molybdenum aluminum boride Mo2AlB2 (space group P4/mbm, No. 127), (110) face
functional: PET-MAD, on structures that it relaxed and DFT didn't
remark: on the Mo side of (110), nearest to B and Mo
barrier to splitting adsorbed N2 by a learned potential, which relaxed the structures: 1.33 eV
transition-state energy for splitting N2 by a learned potential, which relaxed the structures: -0.23 eV
energy of N2's fragments side by side by a learned potential, which relaxed the structures: -2.21 eV